First-principles data

With DFT (PBEsol), we obtain for a (100) surface slab of Pt2Ag5 (about 9 Å thick ({310} on the underlying cubic axes)) a lattice parameter a of 4.019 Å, a lattice parameter b of 6.247 Å, an average distance from each atom to its closest neighbor of 2.725 Å and a z_max − z_min of the atomic positions of 7.852 Å.
With HSE06 hybrid DFT, we obtain for the (0 1 0) ScTiGe4 surface in Amm2 (3.7 Å film) a calculated Eg of 0.0 eV.
Calculations on the (11-20) surface of InAlTe2 in R3m (6.1 Å film) with r2SCAN meta-GGA yield an E_vac − E_CBM of 4.0 eV.
With r²SCAN+D3(BJ)-ATM, we obtain for a freestanding sheet of GeBiTe3 in P-31m (1 layer) an effective mass of electrons of 0.13 mₑ.
Calculations on V3Cr in P4/mmm with PET-OMat-S (machine-learned potential) yield a V/N of 13 A^3/atom.
Calculations on RbLiH2Br3Cl in P1 with PET-MAD-S 1.6 (machine-learned potential) yield a polycrystalline shear wave velocity of 1.420 km s⁻¹ and a Debye characteristic temperature from elastic data of 158.2 K.
With HSE06 hybrid DFT, we obtain for the (11-20) Ba2Pt6GeAs surface in R-3m (6.7 Å film) a calculated Eg of 0.0 eV.
Calculations on K2LiGaP2 in Ibam with DFT (PBEsol) yield an incompressibility of 29 GPa.
Calculations on a neutral Ti-on-Al antisite (next to 8 Al, 2 Ti and 2 W) in TiNb2WAl12 in Cmm2 (48-atom cell, from the pure elements) with optB86b-vdW (remark: doubtful: it includes the strain energy of another functional's geometry) yield an E_form of 0.7 eV.
With r2SCAN meta-GGA, we obtain for a Si-on-Ge substitution in ScFeGe in I4/mmm (1 in 10) (remark: doubtful: it relaxed to a cell whose proportions differ from the given one's by over 8%) a N(E) within ~0.4 eV of EF of 0.726 states/eV per atom, a spin polarization near EF of -25.05 %, a net spin magnetization integrated over the cell of 23.67 μ_B and a largest on-site spin moment of 2.787 μ_B.
With r²SCAN+D3(BJ)+SOC, we obtain for the (0 0 1) SrPtGe surface in P2_13 (9.9 Å film) a surface formation energy of 1.3 J m-2.
Calculations on N substituting for C (next to 1 Si) in SnSi4C3Ge2 in P3m1 (1 in 9) with GFN1-xTB (tight binding) yield a N(E) within ~0.4 eV of EF of 0.163 states/eV per atom.